DFT results

PBEsol gives the (111) surface plane of fcc Co (10.0 Å film) a DOS within ~0.2 eV of EF of 1.143 states/eV per atom, a spin polarization around the Fermi energy of -74.02 %, a highest spin moment of any atom of 1.686 μB and an orbital magnetic moment of the most magnetic element of 0.072 μB.
HISS gives the (11-20) surface plane of ZrNb3C3 (R3m) (4.7 Å film) a DOS within ~0.2 eV of EF of 0.521 states/eV per atom.
HSE06 gives a (001) film of Ir2RhAl8 (about 11 Å thick (on the ordered crystal's own axes), with Ti for the outermost Al) a DOS within ~0.2 eV of EF of 0.212 states/eV per atom, a spin polarization around the Fermi energy of 9.84 % and a highest spin moment of any atom of 1.017 μB.
r2SCAN+D3(BJ) gives the (001) surface plane of Ga4SiO8 (C2/m) (7.5 Å film) an ionization potential of 6.93 eV.
r²SCAN predicts that In2Se (P63/mmc) has a DOS within ~0.4 eV of EF of 0.273 states/eV per atom.
PBEsol predicts that Zr substituting for W (site 2 of 2) in HfW3C4 (P-1) (1 in 12) has a ΔE_sub of -2.67 eV.
r²SCAN gives a neutral H interstitial in BaAg10Zn2 (P-1) (26-atom cell, from the pure elements) a defect formation enthalpy ΔHf of 0.20 eV.
r²SCAN predicts that In4AlAs2Sb3 (Imm2) has a formation energy of -0.29 eV per atom.
PET-OMAD-S (machine-learned potential) predicts that a substitutional Mg impurity at the Ag site (4-fold site) in Sr2Ag3InBi4 (C222) (1 in 9) has a ΔE_sub of -0.42 eV.
HSE06 gives CsK3Na4Se2Te2 (I4mm) (remark: doubtful: it includes the strain energy of another functional's geometry) a K2Na2SeTe–Cs2Na2SeTe mixing energy (P4mm endmembers as reference) of 5.811 meV/atom.
SCAN gives Ba2C2Cl (C2/c) (remark: doubtful: the average over energy may be far from the value at the Fermi level itself, and can even change the other way) a DOS within ~0.4 eV of EF of 0.362 states/eV per atom.
PET-MAD-S 1.6 (machine-learned potential) predicts that a neutral Ru-on-Al antisite (site 1 of 6) in WRuCu2Al6 (Amm2) (30-atom cell, from the pure elements) has a defect formation enthalpy ΔHf of 1.05 eV.
MACE-MPA-0 (machine-learned potential) predicts that Al3N2As (Cmc21) has an isotropic shear modulus μ (Hill approximation) of 57.77 GPa, a modulus of elasticity (Hill average) of 153.0 GPa, a highest Γ-point phonon frequency of the simulation cell of 634.5 cm⁻¹, a polycrystalline Poisson's ratio ν (Hill average) of 0.325, an isotropic aggregate VP of 7.753 km s⁻¹ and a polycrystalline shear wave velocity of 3.951 km s⁻¹.
r²SCAN predicts that the (010) surface of MgOsO4 (Cmmm) (16.2 Å film) has a surface formation energy of 0.86 J/m^2.
r²SCAN predicts that As substituting for Al (6-fold site) in sillimanite (Al2SiO5) (Pnma) (1 in 8) has an a-axis lattice constant of 7.795 Å, a b-axis length of 5.859 Å, a c-axis length of 7.586 Å, a mean dopant–neighbour distance over the 6 closest atoms of 2.103 Å and a ΔV_atom/V_atom of 4.293 %.
HSE06 gives Ti2Rh5Si (Pbam) a DOS within ~0.4 eV of EF of 0.296 states/eV per atom.
r²SCAN gives a neutral Te-site vacancy in MgZnSeTe (R3m) (28-atom cell) an average outward relaxation of the first-neighbor shell around the defect of -0.280 Å and a largest host-atom relaxation distance of 0.591 Å.
vdW-DF-cx gives Ca3FeN3 (Cmcm) a net magnetic moment μ of 0.39 μB per atom.
MACE-MPA-0+D3(BJ) (machine-learned potential) predicts that MgHgO2 (R-3m) has an atomic volume of 13.5 Å3/atom.
HSE06 predicts that Ga4AsP2Bi (P-42m) has a Ga4As3Bi–Ga4P3Bi mixing energy (P-43m endmembers as reference) of 2.752 meV/atom.
r²SCAN predicts that a substitutional Ti impurity at the Sb site in SnSb2Te4 (R-3m) (1 in 8) (remark: doubtful: it includes the strain energy of another functional's geometry) has a ΔE_sub of -1.50 eV.
r²SCAN gives UMn4P2 (P42/mnm) (remark: doubtful: it includes the strain energy of another functional's geometry) a formation energy of -0.34 eV per atom.
r²SCAN gives the (001) surface plane of HfAg (P4/nmm) (6.5 Å film) an E_vac − EF of 4.09 eV.
r²SCAN predicts that the (001) surface of Te (Pm-3m) (13.0 Å film) has a DOS within ~0.2 eV of EF of 0.516 states/eV per atom.
PBEsol gives Co substituting for V in VRh3 (Pm-3m) (1 in 8) a ΔE_sub of 1.94 eV.
PET-OMAD-S (machine-learned potential) predicts that Y3CuZn2 (P4/mmm) (remark: without LO-TO splitting) has a highest optical phonon frequency at Γ of 156 cm⁻¹.
LDA predicts that the (100) surface plane of LaBi3 (I4/mmm) (11.8 Å film) has an E_vac − EF of 4.05 eV.
r²SCAN predicts that Ge substituting for Al in V6MoAl (Pm-3) (1 in 4) has a DOS within ~0.4 eV of EF of 0.968 states/eV per atom.
r²SCAN predicts that the (11-20) surface plane of SrAu3 (R-3m) (4.7 Å film) has an E_vac − EF of 4.66 eV.
HSE06 gives the (001) surface plane of Zr2TiRh3 (Immm) (14.6 Å film) a calculated band gap of 0.00 eV.
HSE06 gives Cu2ZrSTe2 (C2/m) an atomic volume of 23.8 Å3/atom.
r²SCAN gives a neutral Rh-site vacancy in RhCo2Ni (P4mm) (32-atom cell) a DOS within ~0.4 eV of EF of 0.944 states/eV per atom, a spin polarization around the Fermi energy of -60.80 %, a net spin magnetisation per cell of 42.61 μB and a highest spin moment of any atom of 2.047 μB.